## cubic Sn<sub>3</sub>TaC (Pm-3m)
SevenNet-l3i5 (machine-learned potential) results
E<sub>f</sub>: 1.30 eV/atom

## hexagonal TiPdAs (P-62m)
WC results
remark: doubtful: it includes the strain energy of another functional's geometry
E<sub>f</sub>: -0.75 eV/atom

## orthorhombic CoCuAg<sub>8</sub> (Cmmm)
SOGGA results
remark: not the ground state
net spin moment: 0.14 Bohr magnetons per atom

## tetragonal BaPt<sub>2</sub>Ga<sub>2</sub> (I4/mmm), cell parameters taken from BaAu<sub>2</sub>Ga<sub>2</sub>
DFT-HSE06 results
electronic density of states near the Fermi level (within about 0.2 eV): 0.462 states/eV per atom